With r²SCAN-D4//PBE0-D3(BJ), we obtain for the gas-phase reaction GaMe2(iPr) → GaHMe2 + propene (remark: not checked against measurements) a reaction enthalpy at 298 K of 95.0 kJ/mol. Calculations on an isolated Se⁰–Pb⁰ atom pair (lowest electronic state found, the interaction energy over the bare nuclei's repulsion) with scalar-relativistic r²SCAN (remark: not checked against measurements) yield a screening function of the repulsive pair potential at 0.35 Å of 0.0834, a screening function of the repulsive pair potential at 0.4 Å of 0.0659, a screening function of the repulsive pair potential at 0.45 Å of 0.0523, a screening function of the repulsive pair potential at 0.5 Å of 0.0414, a screening function of the repulsive pair potential at 0.6 Å of 0.0267 and a screening function of the repulsive pair potential at 0.7 Å of 0.0181. Calculations on the clean amorphous InGaZnO4 surface after O-to-S exchange at 1.7 sites per nm² (1.16 nm² cell) with r²SCAN+rVV10 (remark: one patch of a glass that a learned potential made) yield a mean QTAIM (Bader) atomic charge in the starting surface, surface Zn subsequently bonded to 1 added S of 1.30 e, a post-modification mean Bader charge of surface Zn bound to 1 added S of 1.17 e, a starting mean length of the surviving Zn–O back bonds at surface Zn to which 1 added S will be bonded of 1.970 Å and a post-modification average Zn–O back-bond distance (unbroken bonds) at surface Zn sites with 1 added S of 1.970 Å. Calculations on the reaction Ru(PhEt)(chd)* → Ru(cyclo[CH2CHCHCHCHCH])(PhEt)* + H* on Ru(0001) precovered with 0.6 PhEt per nm² (1.59 nm² cell, PhEt: ethylbenzene, chd: 1,3-cyclohexadiene) with harmonic transition-state theory on rev-vdW-DF2 (remark: this method missed its lab check on clean surfaces' barriers; may be too fast, as any rise to the separated fragments isn't counted) yield a lg(k_fwd/s⁻¹) at 200 °C of 2.9, a lg(k_fwd/s⁻¹) at 300 °C of 4.7 and a lg(k_fwd/s⁻¹) at 400 °C of 5.9. Calculations on the reaction O-H* + HfCp(NMe2)3 → O-Hf(C5H5)(NMe2)2* + HNMe2 (HfCp(NMe2)3 = (cyclopentadienyl)tris(dimethylamido)hafnium) at a full inhibitor layer of ethanol (bound by EtOH + OH* → C2H5O* + H2O; 5.9 per nm²) on amorphous HfO2 with 6.7 OH per nm² (1.19 nm² cell, gas at 10 Pa) with transition-state theory on optB88-vdW//r²SCAN+rVV10 (remark: not checked against measurements; a surface atom is drawn up, over an unknown barrier; an unconfirmed saddle; one patch of a glass that a learned potential made; with estimated vibrations) yield an Arrhenius parameter Ea for the rate constant from the adsorbed state at 250 °C of 2.40 eV, a log k (base 10, k in s⁻¹) for the surface reaction from the adsorbed state at 250 °C of -15.0, a log10 of the back-reaction rate constant in s⁻¹ at 250 °C of 9.9 and a log10 of the reaction probability at 250 °C of -25.0. With LC-ωPBE-D3(BJ)/SMD//B3LYP-D4 with no outer waters and a literature proton hydration energy, we obtain for the acid dissociation [WO2(OH)(H2O)3]⁺ ⇌ [WO2(OH)2(H2O)2] + H⁺ in water (remark: the same calculation in ωB97M-V/SMD missed its lab check; the method's mean absolute error on like measurements is 4.1 log units) an ionisation constant pKa at 25 °C of -4.5. With r²SCAN ΔSCF, we obtain for an In atom (with a share of the trapped electrons; neighbours O at 2.09, 2.13, 2.31 and 2.32 Å; nearest metal Zn at 2.60 Å; 4.65 Å from the defect) at interstitial H (charge -1; as a hydroxyl; nearest metals Zn at 2.4 Å, Zn at 2.5 Å, Zn at 2.6 Å, Ga at 2.6 Å and Zn at 3.0 Å) in amorphous In-Ga-Zn oxide (In:Ga:Zn = 1:3:6) (remark: not checked against measurements; a learned potential made the glass; metals trap two of the electrons, and in HSE06 such forms are almost never as stable as charge +1; includes a lasting rearrangement of the glass; without the cell's charged background, about 0.2 eV higher per unit of positive charge) an In 3d BE shift vs. mean In BE of the defect-free film of -0.67 eV. Calculations on F on C's site next to a vacancy of Si in 4H-SiC (P63mc) (in its lowest form at each charge) with DD-r²SCAN (remark: not checked against measurements) yield a relaxation volume for q = +1, EF at the VBM of 2.9 Å3, an Ω_rel for q = +1 with EF at the conduction-band minimum of 3.4 Å3, a biaxial strain coefficient of the formation energy ((001) plane, tensile strain positive) in charge state +1, Fermi energy at the valence-band maximum of -92 meV/%, a dE_f/dε for uniaxial stress ∥ [100] (ε > 0 in tension, q = +1, EF = E_VBM, min. over orientations) of -56 meV/% and a strain coefficient of the formation energy (tension positive) for uniaxial loading along [100] with free lateral relaxation, most positive over orientations, charge +1, Fermi level at EV of 2 meV/%. Calculations on initially bare anatase TiO2(101), after adsorbing 1.7 HF per nm² (1.16 nm² cell) with HSE06//r²SCAN+rVV10 yield a highest occupied energy level of the slab with respect to vacuum of -8.57 eV and a conduction band minimum of the slab relative to vacuum of -4.68 eV. Calculations on the CF3CO⁺ + OH + 2e⁻ channel in electron ionization of gas-phase CF3COOH (parent molecule: trifluoroacetic acid) with ωB97M-V//ωB97X-D3(BJ) yield a thermodynamic threshold (T = 0 K) of 13.22 eV. Calculations on the gas-phase reaction Pt(CO)3(SMe2) → Pt(CO)3 + Me2S with a collision-limit estimate on PBE0-D3(BJ) (remark: not checked against measurements) yield an upper-limit estimate of log10(k∞ / s⁻¹) at T = 200 °C of 12.6. With HISS, we obtain for interstitial F in amorphous In-Ga-Zn oxide (In:Ga:Zn = 5:1:6) (at a site where it rests at charge -1 as a fluoride ion, with F bonded to Ga at 1.98 Å, Zn at 2.30 Å, Fermi level at the conduction band minimum, against ½F2) (remark: a learned potential made the glass; not checked against measurements; one site in one model) a formation energy of the defect in the -1 charge state of -3.64 eV. Calculations on the reaction HfCpCl3 → Hf(C5H5)Cl2* + Cl* (with one of the surface's OH pulled off it and onto the Hf in the product's settled form; HfCpCl3 = trichloro(cyclopentadienyl)hafnium) on OH-terminated amorphous Al2O3 (7.2 OH nm⁻²) (1.11 nm² cell) with optB88-vdW//r²SCAN+rVV10 (remark: not checked against measurements; one patch of a glass that a learned potential made; other bonds change too; the slab has a lower form) yield a reaction energy from the separated reactants to the adsorbed products, with the surface annealed of -1.42 eV. Calculations on the reaction O-H* + MoOCl4 → O-MoOCl3* + HCl on Cu2O(100) with 5.6 bridging OH/nm² (model of native copper oxide) (1.43 nm² cell, gas at 10 Pa) with transition-state theory on r²SCAN+rVV10 (remark: not checked against measurements; with estimated vibrations) yield an Arrhenius-form activation energy for release of the gaseous product from the surface at 250 °C of 0.27 eV, a log10 of the attempt frequency for desorption of the volatile product in s⁻¹ at 250 °C of 15.3 and a lg(k_des/s⁻¹) for gaseous product desorption, T = 250 °C of 12.6. Calculations on the reaction N2H4 → NH2* + NH2* (dissociative adsorption) on adsorbate-free W(110) (1.13 nm² cell) with rev-vdW-DF2//r²SCAN+rVV10 (remark: r2SCAN+rVV10 missed its lab check on barriers) yield an activation barrier from the adsorbed state of 0.25 eV, a TS energy vs. separated reactants of -1.59 eV and a reverse activation energy of 2.43 eV. With rev-vdW-DF2//r²SCAN+rVV10, we obtain for the reaction O-AlEt2* + NH2 → O-AlEt(CH2CH2)* + NH3 (hydrogen abstraction by a radical; following O-H* + AlEt3 → O-AlEt2* + C2H6; the grafted Al is bonded to one O and one OH of the surface) on α-cristobalite SiO2(101) with 4.9 single silanols per nm² (1.63 nm² cell) (remark: not checked against measurements) an energy of reaction ΔEr (reactants and products both separated) of -0.60 eV, a ΔE (separated reactants → adsorbed products, before desorption) of -1.37 eV and a desorption energy of the gaseous byproduct of 0.76 eV. With r²SCAN + Landauer transport, we obtain for O interstitial at the asymmetric Σ27 (1 -4 1)/(-11 -4 5) grain boundary in fcc Rh (35.4° misorientation) (site ranked 132 of 146 from the most stable by a learned potential, 1.09 solute atoms per nm²) (remark: this method missed its lab check on pure metals' clean boundaries) a solute-induced increase in specific grain boundary resistance of 0.049 fΩ m², an ASR (area-specific resistance) of 0.494 fΩ m², an electron reflection coefficient R (mean), (1 -4 1) side incidence of 53.9 %, an electron reflection coefficient R (mean), (-11 -4 5) side incidence of 53.6 % and a Landauer G/A of 1.089 ×10¹⁵ S/m². Calculations on atomic Br adsorbate/TiN(100) (mixed N/Ti termination) with detailed balance with unit sticking on rev-vdW-DF2 (remark: this method missed its lab check on binding energies) yield a common logarithm of the desorption rate coefficient k_des in s⁻¹ at 200 °C of -22.9, a common logarithm of the desorption rate coefficient k_des in s⁻¹ at 300 °C of -16.5 and a common logarithm of the desorption rate coefficient k_des in s⁻¹ at 400 °C of -12.0. With r²SCAN-D4//ωB97X-D3(BJ), we obtain for the dissociative attachment process e + SiFClI2 → Cl⁻ + SiFI2 in the gas phase (remark: not checked against measurements) a thermodynamic threshold (T = 0 K) of 0.84 eV. With DFT-r2SCAN, we obtain for the CsCl-type RuAl(110) / about 10 Å of melt-quenched W2C / CsCl-type RuAl(110) junction (mean of 3 small samples, listed from the bottom up, close-packed rows parallel) (remark: this method missed its lab check; a learned potential made the glass; it has moments that may be an artifact) a rigid-separation work at the weakest cleavage plane of 4.55 J m⁻² and a work of separation with relaxation, at the weakest rigid cut of 4.39 J m⁻². With LAK + Boltzmann transport with a constant mean free path, we obtain for SrIn3 intermetallic (P63/mmc) (r2SCAN structure) (remark: not checked against measurements) a transverse orbital magnetoresistance Δρ/ρ at Bλ = 100 T nm (averaged over three axes) of 3.3 %, a transverse orbital magnetoresistance Δρ/ρ at Bλ = 1000 T nm (averaged over three axes) of 78 %, a longitudinal Lorentz-force magnetoresistance Δρ/ρ0 (three-axis mean, B × mean free path = 100 T nm) of 1.3 % and a longitudinal Lorentz-force magnetoresistance Δρ/ρ0 (three-axis mean, B × mean free path = 1000 T nm) of 23 %. Calculations on rutile TiO2 with 2 Mg for Ti and 2 O vacancies in 8 formula units (lowest arrangement found, stress-free, space group P1, the ideal rutile cell's axes a ≤ b) with DFT (LDA) (remark: not checked against measurements; the rutile cell is probably only metastable; undoped rutile TiO2 comes out much too soft; includes local shifts around the defects) yield an average Ti polar off-centering along a of 0.121 Å, an avg. Ti polar shift ∥ b of 0.034 Å, a c component of the average Ti polar displacement of 0.059 Å and an ionic contribution to the polarization based on formal charges of 16.2 μC cm⁻². With transition-state theory on HSE06-D3(BJ)//r²SCAN+rVV10, we obtain for the reaction Si-H* + PCl3 → Si-PCl2* + HCl on Si(110), with one H on each top Si atom (1.25 nm² cell, gas at 10 Pa) (remark: r2SCAN+rVV10 missed its lab check on sticking probabilities; with estimated vibrations) a log k (base 10, k in s⁻¹) for the surface reaction from the adsorbed state at 250 °C of -7.5. With DFT-r2SCAN, we obtain for a free-standing 1.12 nm thick (110) film of Mo (Im-3m) (5 atomic layers, with 7.1 Cl atoms/nm² adsorbed in an ordered layer on the top face) a Cl height above the topmost atom of the film of 1.87 Å and a closest contact distance from adsorbed chlorine to any molybdenum atom of 2.47 Å. With binary-encounter-Bethe (BEB) theory on Hartree-Fock orbitals with an ωB97M-V threshold, we obtain for gaseous AsH3 (name: arsine) (remark: not checked against measurements) a kiz (Maxwellian, Te = 2 eV) of 1.7e-16 m³/s, a kiz (Maxwellian, Te = 3 eV) of 1.4e-15 m³/s, a kiz (Maxwellian, Te = 5 eV) of 8.8e-15 m³/s and a kiz (Maxwellian, Te = 10 eV) of 4.3e-14 m³/s. Calculations on the reaction [C4H9S]* + MoCl5 → Cl* + [C4H9S]MoCl4 at a full inhibitor layer of butanethiol (bound by BuSH + OH* → C4H9S* + H2O; 4.1 per nm²) on OH-terminated a-WO3 (4.1 OH/nm²) as a model for tungsten native oxide (1.46 nm² cell, gas at 10 Pa) with transition-state theory on HSE06-D3(BJ)//r²SCAN+rVV10 (remark: not checked against measurements; a structure isn't fully relaxed; one patch of a glass that a learned potential made; other bonds change too; with estimated vibrations) yield an Arrhenius-form activation energy for release of the gaseous product from the surface at 400 °C of 0.94 eV and a lg(k_des/s⁻¹) for gaseous product desorption, T = 400 °C of 12.0. Calculations on the gas-phase insertion ZnCl2 + SiCl2 → Zn(SiCl3)Cl with ωB97X-D3(BJ) yield a length of the first reactant's zinc–chlorine bond undergoing reaction of 2.08 Å, a Mayer bond order in reactant 1 of the Zn–Cl bond involved in the reaction of 1.10 and a Hirshfeld atomic charge on zinc in reactant 1 of 0.56 e. Calculations on Ti in place of one N atom 0.8 Å below the N-terminated ε-TaN(10-11) surface (Ti relaxes off the site) with RPBE on rescaled rev-vdW-DF2 geometries (remark: the same calculation in rev-vdW-DF2 missed its lab check on pure metals) yield a substitution energy (Ti taken from solid Ti, N returned to gaseous NH3 minus 3/2 H2) of 1.54 eV. Calculations on a Ga atom (bonded to 4 O; 3.90 Å from the defect) at an O vacancy holding one H (charge -1; as H on metal; the missing O was bonded to 2 In and 2 Ga; nearest metals In at 2.0 Å, In at 2.3 Å, Ga at 2.3 Å, Ga at 2.3 Å and In at 2.9 Å) in amorphous In-Ga-Zn oxide (In:Ga:Zn = 3:2:1) with LAK on r²SCAN geometries (remark: such values missed their lab check; a learned potential made the glass; it may ionize in a larger cell; metals trap two of the electrons, and in HSE06 such forms are almost never as stable as charge +1; the sign means little, as η is near 1) yield a nuclear quadrupole coupling constant C_Q of ⁷¹Ga of -16.1 MHz. Calculations on a single Mo adatom at a B step (with a triangular microfacet) of Pt(111) with DFT-PBEsol (remark: the same calculation in r2SCAN+rVV10 missed its lab check on metal adatoms; the adatom is metastable, as it's lower once it enters or rearranges the surface) yield an Ead at the lower side of the step edge (isolated-atom reference, negative = stable) of -6.514 eV. With CCSD(T)//ωB97X-D3(BJ), we obtain for the gas-phase ion-pair formation e⁻ + WO2(OMe) → WO2⁻ + OCH3⁺ (rearranged) + e⁻ (remark: not checked against measurements; spin-contaminated) a thermodynamic threshold (T = 0 K) of 9.92 eV. With r²SCAN+rVV10//rev-vdW-DF2, we obtain for *Si3H8 → *SiH3SiHSiH3 + *H on t-WSi2(112) (tetragonal phase, Si-terminated) (remark: not checked against measurements) a reaction energy at infinite separation of the adsorbed species of -1.50 eV.